First-principles data

compound, space group, system, method, remark, surface formation energy [J m-2], expt.
GaB3N3P, "P3m1, trigonal", "(11-20) surface plane, 5.8 Å film", DFT (PBEsol), -, -0.54, -
Mo5Pt4, "I4/mmm, tetragonal", "(110) surface plane, 17.7 Å film", DFT (PBEsol), -, 2.51, -
Mo2P3As, "Cm, monoclinic", "(010) surface plane, 4.7 Å film", DFT-LDA, doubtful: it includes the strain energy of another functional's geometry, 2.46, -
RuFeRhGa, "F-43m, cubic", "(110) surface plane, 8.4 Å film", DFT-LDA, doubtful: it includes the strain energy of another functional's geometry, 2.44, -
BaMg2AuAg, I4mm, "(100) surface, 4.5 Å film", r2SCAN meta-GGA, -, 0.71, -
SrHN, "Cmcm, orthorhombic", "(010) surface plane, 12.6 Å film", DFT-LDA, doubtful: it includes the strain energy of another functional's geometry, 0.70, -
Au3Cu2, "C2/m, monoclinic", "(001) surface plane, 8.9 Å film", HSE03+SOC, doubtful: it includes the strain energy of another functional's geometry, 1.12, Cu0.4Au0.6 (alloy): mean surface energy = 0.91 J/m² (1123 K)
Hf5Rh4Cu, P4/mmm, "(110) surface, 9.2 Å film", HSE06 hybrid DFT, doubtful: it includes the strain energy of another functional's geometry, 1.54, -
Pt8Ni, "I4/mmm, tetragonal", "(001) surface plane, 5.8 Å film", r2SCAN meta-GGA, -, 2.11, -
MgPt2Al, "I4/mmm, tetragonal", "(100) surface plane, 6.1 Å film", vdW-DF3-opt2, doubtful: it includes the strain energy of another functional's geometry, 1.62, -
V3W3Mo, "P-1, triclinic", "(100) surface plane, 9.2 Å film", MACE-MPA-0 (machine-learned potential), -, 3.82, -
ScNiSn, "P-62m, hexagonal", "(10-10) surface plane, 18.5 Å film", HSE06 hybrid DFT, doubtful: it includes the strain energy of another functional's geometry, 1.59, -
ScAuSn, "P6_3mc, hexagonal", "(10-10) surface plane, 3.9 Å film", CHGNet 0.3.0 (machine-learned potential), -, 0.64, -
TaZn8, "I4/mmm, tetragonal", "(100) surface plane, 12.3 Å film", PET-OMat-S (machine-learned potential), -, 0.80, -
Sc3Ru2Pt, P4/mmm, "(101) surface, 12.2 Å film", DFT (PBEsol), -, 2.27, -
NbPtGe, "P-6m2, hexagonal", "(11-20) surface plane, 12.9 Å film", HSE06 hybrid DFT, doubtful: it includes the strain energy of another functional's geometry, 1.71, -
Ru3PtGeSi3, "P4mm, tetragonal", "(110) surface plane, 8.5 Å film", HSE06 hybrid DFT, doubtful: it includes the strain energy of another functional's geometry, 1.02, -
Ti2WRu, "P4/mmm, tetragonal", "(110) surface plane, 8.7 Å film", optB88-vdW, doubtful: it includes the strain energy of another functional's geometry, 2.76, -
IrCo4Ni2, "R3m, rhombohedral", "(11-20) surface plane, 3.8 Å film", r2SCAN meta-GGA, -, 2.49, -
ZrTiSiGe, "Pm, monoclinic", "(010) surface plane, 16.6 Å film", r2SCAN meta-GGA, -, 1.68, -
MgLa2O4, "Cmce, orthorhombic", "(110) surface plane, 10.0 Å film", DFT (PBEsol), -, 1.29, -
HfAgGe2, "P4/nmm, tetragonal", "(100) surface plane, 9.6 Å film", HSE06 hybrid DFT, doubtful: it includes the strain energy of another functional's geometry, 1.61, -
cubic CaZrF6, Fm-3m, "(110) surface, 12.0 Å film", OFR2, doubtful: it includes the strain energy of another functional's geometry, 0.57, -
LiCaAs, "Pnma, orthorhombic", "(001) surface plane, 11.8 Å film", DFT-LDA, doubtful: it includes the strain energy of another functional's geometry, 0.92, -